Calculated properties

Crystal & Space group & System & Theory & Calculated smallest direct gap [eV] \\
\hline
Al2 Cd1 Se2 Te2 & No. 5 & biaxially strained by +3% in the (001) plane & HSE06@PBE & 2.189 \\
Al2 La1 O6 Y1 & No. 155 & - & LAK & 5.337 \\